Simulation summary

monoclinic Si3GeC2 (space group Cc, #9) / PET-OMat-S (machine-learned potential) / lowest zone-center optical phonon frequency (negative if imaginary) 143.9 cm^-1
monoclinic Pd7Ga3(010) (space group C2/m, #12), 6.2 Å thin film / MACE-MPA-0 (machine-learned potential) / surface formation energy 1.39 J/m2
CdSnSb2 (space group P3m1), (11-20) surface, 4.6 Å film / PET-OMat-S (machine-learned potential) / surface formation energy 0.27 J/m2
monoclinic SnPtS2Se2 (space group Pm, #6), 2D form, 3 monolayers / PBE+D3(BJ) (remark: doubtful) / valence band maximum below the vacuum level 5.94 eV
orthorhombic CdMnTe2(100) (space group Pmn21, #31), 9.2 Å thin film / PBE (remark: not the ground state) / avg. NN distance rNN 2.720 Å / vertical distance between the film's topmost and bottommost nuclei 7.413 Å / shortest interatomic distance d_min 2.667 Å
tetragonal Sr2HfTiO6 (space group I4/m, #87) / SevenNet-0 (machine-learned potential) (remark: without LO-TO splitting) / highest-frequency Γ mode without LO–TO splitting 793 cm^-1
rhombohedral HgCd(11-20) (space group R-3m, #166), 14.2 Å thin film / SevenNet-0 (machine-learned potential) / surface formation energy 0.20 J/m2
Pd2SeTe (space group P-6m2) / PBE / enthalpy of formation -0.27 eV atom⁻¹